DFT results

At the RPBE//rev-vdW-DF2 level, the reaction MoBr4(g) + 1/2 Si2H6(g) → Mo(s) + SiBr4(g) + 3/2 H2(g) (remark: this method missed its lab check, putting depositions too far uphill) shows an electronic contribution to the reaction energy of -1.65 eV, a ΔG_rxn (200 °C, each gas at 1 bar) of -1.96 eV, a ΔG_rxn (300 °C, each gas at 1 bar) of -2.01 eV and a ΔG_rxn (400 °C, each gas at 1 bar) of -2.07 eV.
At the rev-vdW-DF2 level, the reaction MoOCl4(g) + 2 SiCl4(g) + 7 H2(g) → MoSi2(s) + 12 HCl(g) + H2O(g) (remark: this method missed its lab check, putting depositions too far uphill) shows an electronic contribution to the reaction energy of 5.30 eV, a ΔG_rxn (200 °C, each gas at 1 bar) of 3.11 eV, a ΔG_rxn (300 °C, each gas at 1 bar) of 2.62 eV and a ΔG_rxn (400 °C, each gas at 1 bar) of 2.13 eV.
According to optB88-vdW//rev-vdW-DF2, the reaction 2 Ni(Me-amd)2(g) + 1/2 Si2H6(g) → Ni2Si(s) + 4 CH3CHNCH3(g) + 4 HCN(g) + 7/2 H2(g) (Me-amd: N,N'-dimethylacetamidinate) (remark: this method missed its lab check, putting depositions too far uphill) has an electronic contribution to the reaction energy of 3.95 eV, a ΔG_rxn (200 °C, each gas at 1 bar) of -3.21 eV, a ΔG_rxn (300 °C, each gas at 1 bar) of -4.49 eV and a ΔG_rxn (400 °C, each gas at 1 bar) of -5.77 eV.
At the rev-vdW-DF2 level, the reaction Ni(Me-amd)2(g) + 2 SiH4(g) → NiSi2(s) + 2 CH3NC(CH3)NCH2(g) + 5 H2(g) (Me-amd: N,N'-dimethylacetamidinate) (remark: this method missed its lab check, putting depositions too far uphill) shows an electronic contribution to the reaction energy of 0.40 eV, a ΔG_rxn (200 °C, each gas at 1 bar) of -2.35 eV, a ΔG_rxn (300 °C, each gas at 1 bar) of -2.83 eV and a ΔG_rxn (400 °C, each gas at 1 bar) of -3.33 eV.
At the rev-vdW-DF2 level, the reaction Ru(acac)3(g) + 57/4 O2(g) → Ru(s) + 9 CO2(g) + 6 CO(g) + 21/2 H2O(g) (acac: acetylacetonate) (remark: this method missed its lab check, putting depositions too far uphill) shows an electronic contribution to the reaction energy of -51.83 eV, a ΔG_rxn (200 °C, each gas at 1 bar) of -59.25 eV, a ΔG_rxn (300 °C, each gas at 1 bar) of -60.75 eV and a ΔG_rxn (400 °C, each gas at 1 bar) of -62.24 eV.
According to r2SCAN+rVV10//rev-vdW-DF2, the reaction Rh(cod)Cp(g) + 1/4 CH3OH(g) → Rh(s) + cod(g) + CpH(g) + 1/4 CO(g) (cod: 1,5-cyclooctadiene) (remark: this method missed its lab check, putting depositions too far uphill) has an electronic contribution to the reaction energy of 0.81 eV, a ΔG_rxn (200 °C, each gas at 1 bar) of -0.15 eV, a ΔG_rxn (300 °C, each gas at 1 bar) of -0.34 eV and a ΔG_rxn (400 °C, each gas at 1 bar) of -0.52 eV.
At the RPBE//rev-vdW-DF2 level, the reaction 17/4 NbSi2(s) + Nb(N(CH3)2)5(g) → 5/4 Si3N4(s) + 21/4 NbC(s) + 19/4 SiC(s) + 15 H2(g) (remark: this method missed its lab check, putting depositions too far uphill) shows an electronic contribution to the reaction energy of -3.12 eV, a ΔG_rxn (200 °C, each gas at 1 bar) of -13.63 eV, a ΔG_rxn (300 °C, each gas at 1 bar) of -15.13 eV and a ΔG_rxn (400 °C, each gas at 1 bar) of -16.67 eV.
At the rev-vdW-DF2 level, TiCl4(g) + 3 SiH2Cl2(g) → TiSi(s) + 2 SiCl2(g) + 6 HCl(g) (remark: this method missed its lab check, putting depositions too far uphill) shows an electronic contribution to the reaction energy of 7.42 eV, a ΔG_rxn (200 °C, each gas at 1 bar) of 4.69 eV, a ΔG_rxn (300 °C, each gas at 1 bar) of 4.16 eV and a ΔG_rxn (400 °C, each gas at 1 bar) of 3.63 eV.
At the RPBE//rev-vdW-DF2 level, the reaction Ti(N(CH3)2)3Cp(g) + 3 AlH3(N(CH3)3)(g) → Al3Ti(s) + 3 N(CH3)3(g) + 3 CH3NCH2(g) + 3/2 C2H4(g) + 3/2 H2(g) + 2 CH4(g) (remark: this method missed its lab check, putting depositions too far uphill) shows an electronic contribution to the reaction energy of -0.41 eV, a ΔG_rxn (200 °C, each gas at 1 bar) of -5.22 eV, a ΔG_rxn (300 °C, each gas at 1 bar) of -6.21 eV and a ΔG_rxn (400 °C, each gas at 1 bar) of -7.19 eV.
At the rev-vdW-DF2 level, the reaction Pt(CH3)2(cod)(g) + SiH3CH3(g) → PtSi(s) + 11/2 C2H2(g) + 13/2 H2(g) (cod: 1,5-cyclooctadiene) (remark: this method missed its lab check, putting depositions too far uphill) shows an electronic contribution to the reaction energy of 13.11 eV, a ΔG_rxn (200 °C, each gas at 1 bar) of 4.76 eV, a ΔG_rxn (300 °C, each gas at 1 bar) of 3.33 eV and a ΔG_rxn (400 °C, each gas at 1 bar) of 1.89 eV.
According to r2SCAN+rVV10//rev-vdW-DF2, the reaction Ir(MeCp)(chd)(g) + 15/2 H2(g) → Ir(s) + C6H6(g) + 6 CH4(g) (chd: 1,3-cyclohexadiene) (remark: this method missed its lab check, putting depositions too far uphill) has an electronic contribution to the reaction energy of -7.93 eV, a ΔG_rxn (200 °C, each gas at 1 bar) of -6.48 eV, a ΔG_rxn (300 °C, each gas at 1 bar) of -6.39 eV and a ΔG_rxn (400 °C, each gas at 1 bar) of -6.28 eV.
According to optB88-vdW//rev-vdW-DF2, the reaction 9 NiSi2(s) + Ni(CH2CHCH2)Cp(g) → 10 NiSi(s) + 8 SiC(s) + 5 H2(g) (remark: this method missed its lab check, putting depositions too far uphill) has an electronic contribution to the reaction energy of -7.92 eV, a ΔG_rxn (200 °C, each gas at 1 bar) of -10.39 eV, a ΔG_rxn (300 °C, each gas at 1 bar) of -10.69 eV and a ΔG_rxn (400 °C, each gas at 1 bar) of -10.99 eV.
At the RPBE//rev-vdW-DF2 level, the reaction Ni(CH2CHCH2)Cp(g) + 1/2 Si2H6(g) → NiSi(s) + 8/5 CpH(g) + 17/10 H2(g) (remark: this method missed its lab check, putting depositions too far uphill) shows an electronic contribution to the reaction energy of -1.23 eV, a ΔG_rxn (200 °C, each gas at 1 bar) of -2.30 eV, a ΔG_rxn (300 °C, each gas at 1 bar) of -2.50 eV and a ΔG_rxn (400 °C, each gas at 1 bar) of -2.69 eV.
At the optB88-vdW//rev-vdW-DF2 level, the reaction [ScI3]2(g) → 2 ScI3(s) (remark: this method missed its lab check, putting depositions too far uphill) shows an electronic contribution to the reaction energy of -3.09 eV, a ΔG_rxn (200 °C, each gas at 1 bar) of -1.95 eV, a ΔG_rxn (300 °C, each gas at 1 bar) of -1.73 eV and a ΔG_rxn (400 °C, each gas at 1 bar) of -1.51 eV.
According to RPBE//rev-vdW-DF2, the reaction 2 RuCl2(CO)3(g) + 13/3 SiH3N(CH3)2(g) → Ru2Si3(s) + 4/3 SiHCl3(g) + 13/3 CH3NCH2(g) + 6 CO(g) + 8 H2(g) (remark: this method missed its lab check, putting depositions too far uphill) has an electronic contribution to the reaction energy of 3.42 eV, a ΔG_rxn (200 °C, each gas at 1 bar) of -5.90 eV, a ΔG_rxn (300 °C, each gas at 1 bar) of -7.56 eV and a ΔG_rxn (400 °C, each gas at 1 bar) of -9.23 eV.
At the RPBE//rev-vdW-DF2 level, the reaction 3 Rh(Me-amd)(CO)2(g) + 2 Si2H6(g) → Rh3Si4(s) + 3/2 CH3CHNCH3(g) + 3/2 CH3NCCH2(g) + 3 HCN(g) + 6 CO(g) + 9 H2(g) (Me-amd: N,N'-dimethylacetamidinate) (remark: this method missed its lab check, putting depositions too far uphill) shows an electronic contribution to the reaction energy of 5.17 eV, a ΔG_rxn (200 °C, each gas at 1 bar) of -6.31 eV, a ΔG_rxn (300 °C, each gas at 1 bar) of -8.36 eV and a ΔG_rxn (400 °C, each gas at 1 bar) of -10.42 eV.
At the optB88-vdW//rev-vdW-DF2 level, the reaction Ru(C6H6)(chd)(g) → Ru(s) + 17/2 C(s) + 7/2 CH4(g) (chd: 1,3-cyclohexadiene) (remark: this method missed its lab check, putting depositions too far uphill) shows an electronic contribution to the reaction energy of -5.54 eV, a ΔG_rxn (200 °C, each gas at 1 bar) of -7.15 eV, a ΔG_rxn (300 °C, each gas at 1 bar) of -7.45 eV and a ΔG_rxn (400 °C, each gas at 1 bar) of -7.73 eV.
According to optB88-vdW//rev-vdW-DF2, the reaction 9/2 Mo3Si(s) + Mo(CO)6(g) → 1/2 Mo5Si3(s) + 6 Mo2C(s) + 3 SiO2(s) (remark: this method missed its lab check, putting depositions too far uphill) has an electronic contribution to the reaction energy of -16.72 eV, a ΔG_rxn (200 °C, each gas at 1 bar) of -14.96 eV, a ΔG_rxn (300 °C, each gas at 1 bar) of -14.59 eV and a ΔG_rxn (400 °C, each gas at 1 bar) of -14.21 eV.
At the RPBE//rev-vdW-DF2 level, the reaction NbCp(CO)4(g) + 2 SiCl4(g) + 29/6 H2(g) → NbSi2(s) + 5/3 CH3CCH(g) + 4 CO(g) + 8 HCl(g) (remark: this method missed its lab check, putting depositions too far uphill) shows an electronic contribution to the reaction energy of 9.14 eV, a ΔG_rxn (200 °C, each gas at 1 bar) of 4.41 eV, a ΔG_rxn (300 °C, each gas at 1 bar) of 3.46 eV and a ΔG_rxn (400 °C, each gas at 1 bar) of 2.53 eV.
According to RPBE//rev-vdW-DF2, the reaction CoCp(CO)2(g) + 2 SiH2I2(g) → CoSi2(s) + 5/2 C2H2(g) + 2 CO(g) + 4 HI(g) (remark: this method missed its lab check, putting depositions too far uphill) has an electronic contribution to the reaction energy of 7.52 eV, a ΔG_rxn (200 °C, each gas at 1 bar) of 3.34 eV, a ΔG_rxn (300 °C, each gas at 1 bar) of 2.57 eV and a ΔG_rxn (400 °C, each gas at 1 bar) of 1.80 eV.
According to r2SCAN+rVV10//rev-vdW-DF2, the reaction Sc(Me-amd)3(g) + 2 [AlCl3]2(g) + 4 H2(g) → Al3Sc(s) + Al(Me-amd)Cl2(g) + 2 CH3CHNCH3(g) + 2 HCN(g) + 10 HCl(g) (Me-amd: N,N'-dimethylacetamidinate) (remark: this method missed its lab check, putting depositions too far uphill) has an electronic contribution to the reaction energy of 18.17 eV, a ΔG_rxn (200 °C, each gas at 1 bar) of 11.93 eV, a ΔG_rxn (300 °C, each gas at 1 bar) of 10.73 eV and a ΔG_rxn (400 °C, each gas at 1 bar) of 9.55 eV.
At the optB88-vdW//rev-vdW-DF2 level, the reaction Ta(CH3O)5(g) + 2 SiH3N(CH3)2(g) → TaSi2(s) + 2 CH3NCH2(g) + 5 CO(g) + 23/2 H2(g) (remark: this method missed its lab check, putting depositions too far uphill) shows an electronic contribution to the reaction energy of 13.24 eV, a ΔG_rxn (200 °C, each gas at 1 bar) of 1.50 eV, a ΔG_rxn (300 °C, each gas at 1 bar) of -0.46 eV and a ΔG_rxn (400 °C, each gas at 1 bar) of -2.44 eV.
At the r2SCAN+rVV10//rev-vdW-DF2 level, the reaction 10 Al3Ti(s) + Ti(N(CH3)2)3Cp(g) → 3 AlN(s) + 11 TiC(s) + 27 Al(s) + 23/2 H2(g) (remark: this method missed its lab check, putting depositions too far uphill) shows an electronic contribution to the reaction energy of -9.84 eV, a ΔG_rxn (200 °C, each gas at 1 bar) of -18.44 eV, a ΔG_rxn (300 °C, each gas at 1 bar) of -19.67 eV and a ΔG_rxn (400 °C, each gas at 1 bar) of -20.91 eV.
At the r2SCAN+rVV10//rev-vdW-DF2 level, the reaction 13/15 Al3Ta(s) + TaF5(g) → 14/15 Ta2Al(s) + 5/3 AlF3(s) (remark: this method missed its lab check, putting depositions too far uphill) shows an electronic contribution to the reaction energy of -5.95 eV, a ΔG_rxn (200 °C, each gas at 1 bar) of -4.73 eV, a ΔG_rxn (300 °C, each gas at 1 bar) of -4.49 eV and a ΔG_rxn (400 °C, each gas at 1 bar) of -4.26 eV.